Crystal, Symmetry, Theory, Calculated band gap E_g in the photovoltaic cell [eV]
LiPbCl3, R3c, "HSE06, with r2SCAN's spin-orbit correction", 4.19